DFT results

SnGe4Te5 (Cm), -1% uniaxial strain along [100]; CHGNet 0.3.0 (machine-learned potential) (remark: doubtful); E_strained − E_unstrained: 0.084 meV atom⁻¹; uniaxial normal stress (compression negative): -0.101 GPa
LiCd2GaS4 (I-4), on the lattice of LiCd2GaSe4; GGA-PBEsol; mean nearest-neighbour distance: 2.451 angstrom; S-site bond length averaged over the 4 nearest neighbours: 2.550 angstrom
Co2NiAg (P2_1/m); PET-OMat-S (machine-learned potential); compression modulus: 151 GPa
Rh3Al4 (R-3m); GGA-PBEsol; formation energy: -0.9 eV/atom
TaPd (Pm-3m); r²SCAN; formation energy: 0.0 eV/atom
Mo4IrRhNi2 (P4/mmm); HSE; compression modulus: 295 GPa
Ir3CuAl3 (R3m), -1.2% biaxial strain in the (10-10) plane; MACE-MPA-0 (machine-learned potential); average volume per atom: 14 Å^3/atom
Cd2HgZnS4 (R3m); GGA-PBEsol; average volume per atom: 24 Å^3/atom
Ta4Cr2C3 (P3m1); GGA-PBEsol; compression modulus: 262 GPa
BaPdSn2 (Pnma); PET-OMAD-S (machine-learned potential); average volume per atom: 26 Å^3/atom
TiIr (P4/mmm); MN15-L; density of electronic states g(E) within roughly 0.2 eV on either side of the Fermi level: 0.920 states/eV per atom; mean Fermi speed: 4.430 10⁵ m/s
Si (C2/m); HSE; calculated bandgap energy: 0.8 eV [experiment: Si (diamond structure, Fd-3m): band gap 1.12 eV]